At the r2SCAN with HSE06's shift level, amorphous Si76P24 oxide (remark: a learned potential made the glass) shows a calculated Tauc gap of 8.03 eV and an optical constant n at 633 nm of 1.485.
At the r2SCAN with HSE06's shift level, amorphous Ge33S38Te29 (remark: a learned potential made the glass; this method failed a lab check: Tauc gap, between like materials) shows a calculated Tauc gap of 0.904 eV.
According to r2SCAN with HSE06's shift, amorphous Sb35As20Ge10Se35 (remark: a learned potential made the glass; this method failed a lab check: Tauc gap, between like materials) has a calculated Tauc gap of 0.741 eV.
According to r2SCAN with HSE06's shift, amorphous 63SiO₂–20.5Al₂O₃–16.4Y₂O₃ (mol%) (remark: a learned potential made the glass) has a calculated Tauc gap of 6.40 eV and an optical constant n at 633 nm of 1.649.
At the r2SCAN with HSE06's shift level, amorphous Si69Ba31 oxynitride with 50% N (remark: a learned potential made the glass) shows a calculated Tauc gap of 4.61 eV and an optical constant n at 633 nm of 1.833.
According to r2SCAN with HSE06's shift, amorphous Si77Al23 oxynitride with 20% N (remark: a learned potential made the glass) has a calculated Tauc gap of 6.10 eV and an optical constant n at 633 nm of 1.615.
According to r2SCAN with HSE06's shift, a-Ge₅₀Sb₁₅Sn₅Te₃₀ (remark: a learned potential made the glass; this method failed a lab check: Tauc gap, between like materials) has a calculated Tauc gap of 0.227 eV.
According to r2SCAN with HSE06's shift, amorphous Si75B15Al10 oxynitride with 49% N (remark: a learned potential made the glass) has a calculated Tauc gap of 5.21 eV and an optical constant n at 633 nm of 1.741.
At the r2SCAN with HSE06's shift level, a-P₁₄Se₈₆ (remark: a learned potential made the glass; this method failed a lab check: Tauc gap, between like materials) shows a calculated Tauc gap of 1.44 eV.
According to r2SCAN with HSE06's shift, a-Si₀.₄₉Y₀.₃Al₀.₂₁O₁.₀₂₃N₀.₄₈₁ (remark: a learned potential made the glass) has a calculated Tauc gap of 4.84 eV and an optical constant n at 633 nm of 1.864.
According to r2SCAN with HSE06's shift, amorphous Si77B23 oxynitride with 48% N (remark: a learned potential made the glass) has a calculated Tauc gap of 5.32 eV and an optical constant n at 633 nm of 1.711.
According to r2SCAN with HSE06's shift, amorphous 42.9La₂O₃–35.7TiO₂–14.3ZrO₂–7.1SiO₂ (mol%) (remark: a learned potential made the glass) has a calculated Tauc gap of 4.71 eV and an optical constant n at 633 nm of 2.098.
At the r2SCAN with HSE06's shift level, a-SiO₁.₅₅₆N₀.₂₉₆ (remark: a learned potential made the glass) shows a calculated Tauc gap of 5.88 eV and an optical constant n at 633 nm of 1.549.
According to r2SCAN with HSE06's shift, amorphous Ge25Ga15Te33Se27 (remark: a learned potential made the glass; this method failed a lab check: Tauc gap, between like materials) has a calculated Tauc gap of 0.843 eV.
At the r2SCAN with HSE06's shift level, amorphous 60Nb₂O₅–40Bi₂O₃ (mol%) (remark: a learned potential made the glass) shows a calculated Tauc gap of 3.85 eV and an optical constant n at 633 nm of 2.294.
At the r2SCAN with HSE06's shift level, amorphous 51Ta₂O₅–36Al₂O₃–13La₂O₃ (mol%) (remark: a learned potential made the glass) shows a calculated Tauc gap of 4.91 eV and an optical constant n at 633 nm of 1.984.
At the r2SCAN with HSE06's shift level, a-Si₃₀Te₅₀Se₂₀ (remark: a learned potential made the glass; this method failed a lab check: Tauc gap, between like materials) shows a calculated Tauc gap of 1.30 eV.
At the r2SCAN with HSE06's shift level, amorphous 70.1SiO₂–29.9Al₂O₃ (mol%) (remark: a learned potential made the glass) shows a calculated Tauc gap of 6.32 eV and an optical constant n at 633 nm of 1.548.
According to r2SCAN with HSE06's shift, amorphous 48.1Bi₂O₃–51.9BaO (mol%) (remark: a learned potential made the glass) has a calculated Tauc gap of 3.01 eV and an optical constant n at 633 nm of 2.142.
At the r2SCAN with HSE06's shift level, amorphous Si25Ge5Te45Se25 (remark: a learned potential made the glass; this method failed a lab check: Tauc gap, between like materials) shows a calculated Tauc gap of 1.02 eV.
At the r2SCAN with HSE06's shift level, a-Si₀.₉₁Mg₀.₀₉O₀.₄₂₄N₀.₉₉ (remark: a learned potential made the glass) shows a calculated Tauc gap of 4.68 eV and an optical constant n at 633 nm of 1.906.
According to r2SCAN with HSE06's shift, amorphous 60.6SiO₂–20.2GeO₂–6.4Al₂O₃–12.8ZrO₂ (mol%) (remark: a learned potential made the glass) has a calculated Tauc gap of 6.09 eV and an optical constant n at 633 nm of 1.574.
According to r2SCAN with HSE06's shift, amorphous 75SiO₂–25B₂O₃ (mol%) (remark: a learned potential made the glass) has a calculated Tauc gap of 8.31 eV and an optical constant n at 633 nm of 1.466.
At the r2SCAN with HSE06's shift level, amorphous 40.8Al₂O₃–43.7HfO₂–15.5TiO₂ (mol%) (remark: a learned potential made the glass) shows a calculated Tauc gap of 4.28 eV and an optical constant n at 633 nm of 1.911.